First-principles data

Calculations on Rh replacing W (RhW) in scheelite WCaO4 (dopant: Rh, 25%) with DFT-HSE06 (remark: doubtful) yield a computed largest energy gap near the Fermi level of 1.759 eV.

With DFT-HSE06, we obtain for A-type Lu2O3 (P-3m1) an a-axis length of 3.576 Å, a unit-cell edge length c of 5.778 Å, a D_calc of 10.33 g/cm³, a mean nearest-neighbour distance of 2.224 Å and a mean nearest-neighbour (NN) distance of lutetium for a coordination number of 7 of 2.328 Å. Experiment gives Lu2O3 (Ia-3) a density of 9.4 g/cm³ (powder).

With DFT-HSE06, we obtain for S replacing C (SC) (next to 2 Hf and 4 Ta) in Ta4HfC5 (I4/m, No. 87) (1 of 15 replaced) (remark: doubtful: it includes the strain energy of another functional's geometry) an energy of substitution of 1.46 eV.

With DFT-PBEsol, we obtain for a neutral Ru-on-Cu antisite (RuCu) in CuCo2Ru (I-4m2, No. 119) (36 atoms/cell) (remark: doubtful) a density of states N(E) averaged over approximately E_F ± 0.4 eV of 1.434 states/eV per atom, a degree of spin polarisation around E_F of -5.29 %, a net spin magnetisation per cell of 4.876 μ_B and a largest single-site spin moment (m_max) of 1.072 μ_B.